First-principles data

DFT-PBEsol gives Fe6Sn3SiGe2 [Immm, #71] a mean distance from Si to its 8 nearest neighbours of 2.542 Å.